DFT results

r2SCAN+rVV10 gives MoTeS (R3m) a VB1–VB2 splitting of 1.44 eV.

DFT-r2SCAN predicts that CaAg2Sn2 (I4/mmm) has a principal EFG component V_zz at the Sn site of 4.10 ×10²¹ V/m² and a η of the EFG at Sn of 0.00.

DFT-r2SCAN predicts that In6Ga2Bi (C2/m) has a reflectivity at 450 nm of 85 %, a reflectivity at 550 nm of 85 %, a reflectivity at 633 nm of 84 % and a reflectivity at 650 nm of 83 %.

DFT-r2SCAN predicts that La2Ge3Si (Imm2) has an occupation n_5d per La atom of 2.1, a barycentre of the filled part of the La 5d band referenced to the Fermi energy of -2.55 eV, an occupation n_4f per La atom of 0.2, a barycentre of the filled part of the La 4f band referenced to the Fermi energy of -1.54 eV, an occupation n_4s per Ge atom of 1.4 and a barycentre of the filled part of the Ge 4s band referenced to the Fermi energy of -8.68 eV.

DFT-r2SCAN gives SrIrPtGe2 (P4/nmm) an absorptive part of the interband relative permittivity at 0.5 eV of 31, an absorptive part of the interband relative permittivity at 0.75 eV of 46, an absorptive part of the interband relative permittivity at 1 eV of 31, an absorptive part of the interband relative permittivity at 1.25 eV of 24, an absorptive part of the interband relative permittivity at 1.5 eV of 30 and an absorptive part of the interband relative permittivity at 2 eV of 16.

r2SCAN+U+rVV10 predicts that Cs3HgMn2Cl9 (R-3m) has a NN Mn–Cl separation of 2.52 Å, a NN Hg–Cl separation of 2.66 Å and a NN Cs–Cl separation of 3.63 Å.

DFT-r2SCAN predicts that Y2SeF4 (R-3m) has a principal EFG component V_zz at the Y site of 2.33 ×10²¹ V/m², a η of the EFG at Y of 0.00, a principal EFG component V_zz at the Se site of -0.47 ×10²¹ V/m² and a η of the EFG at Se of 0.00.

DFT-r2SCAN gives Y3ScIn4 (P4/mmm) an unscreened Drude plasma energy of 3.36 eV, a minimum unscreened ħω_p over polarizations of 2.77 eV, a position of the lowest plasmon resonance of 12.54 eV, a plasmonic figure of merit −ε′/ε″ at 633 nm of 0.11, a solar absorptance α_s (opaque) of 40 % and a daylight transmission at 10 nm thickness of 20 %.

DFT-r2SCAN gives Ca2NiIrZn (Imm2) a Bader partial charge averaged over Ca sites of 1.31 e, a Bader partial charge averaged over Ni sites of -0.75 e, a Bader partial charge averaged over Ir sites of -1.68 e and a Bader partial charge averaged over Zn sites of -0.19 e.

r2SCAN+U predicts that Ba2Np2O7 (Imma) has a net spin magnetic moment including spin–orbit interaction of 3.80 μB per formula unit.

r2SCAN+U gives CsPuCl5 (Immm) a site-projected magnetic moment of Pu of 3.84 μ_B.

DFT-r2SCAN predicts that ordered Ta0.5Nb0.5Fe (P4/mmm) has a N_5d(E_F) of Ta in states/(eV·Ta atom) of 0.57, a N_4d(E_F) of Nb in states/(eV·Nb atom) of 0.83 and a N_3d(E_F) of Fe in states/(eV·Fe atom) of 0.48.

DFT-r2SCAN gives AgCuSO4 (I-4) a hole effective mass in the ab plane of 2.4 mₑ and a m_h* along c of 11 mₑ.

r2SCAN+rVV10 predicts that SrSnTe2 (R-3m) has a theoretical E_g^dir of 1.44 eV and a theoretical band gap in the presence of spin-orbit coupling of 1.27 eV.

r2SCAN+rVV10 gives AlIrCl6 (C2) an average QTAIM atomic volume of Al of 4.2 Å³, an average QTAIM atomic volume of Ir of 14.7 Å³ and an average QTAIM atomic volume of Cl of 26.2 Å³.

DFT-r2SCAN gives YMg16Al12 (I-43m) a Bader partial charge averaged over Y sites of 1.37 e, a Bader partial charge averaged over Mg sites of 1.36 e and a Bader partial charge averaged over Al sites of -1.93 e.